Calculations on P on O's site in β-Ga2O3 (space group C2/m) (on the O site with 3 Ga neighbours at a mean 1.87 Å, net spin 1 μB at charge +2 and 0 μB at charge +1, in a metastable form at charge +2) with HISS (remark: one charge is never the lowest (negative U); the host also self-traps holes; such values missed their lab check) yield a vertical PL energy, valence band hole captured by the defect at q = +1 of 0.41 eV and a vertical photoionisation energy for hole release from charge state +2 of 2.90 eV.
Calculations on Ir incorporated on the Ti sublattice (Ir_Ti) in tetragonal SrTiO₃ (space group I4/mcm) (total magnetic moment 3 μB for q = +2 and 2 μB for q = +1) with HSE06 hybrid DFT (remark: depends on the cell's size; may include a distortion of the host itself; such energies were too low in their lab check) yield a vertical optical emission energy, conduction band to defect, charge +2 before capture of 1.18 eV, a vertical photoionisation energy for electron release from charge state +1 of 2.94 eV, a vertical PL energy, valence band hole captured by the defect at q = +1 of 0.42 eV and a vertical photoionisation energy for hole release from charge state +2 of 2.17 eV.
With DD-r²SCAN, we obtain for a Ti–Mg defect pair (Ti_Hf–Mg_Hf) in m-HfO₂ (total magnetic moment 1 μB for q = -1 and 0 μB for q = -2) (remark: one charge is never the lowest (negative U); such values missed their lab check) a vertical optical emission energy, conduction band to defect, charge -1 before capture of 3.54 eV.
Calculations on Ir on Zr's site in monoclinic ZrO2 (space group P21/c) (net spin 1 μB at charge 0 and 0 μB at charge -1) with DD-r²SCAN (remark: the host also self-traps holes; such values missed their lab check) yield a vertical PL energy, valence band hole captured by the defect at q = -1 of 2.13 eV and a vertical photoionisation energy for hole release from charge state 0 of 3.81 eV.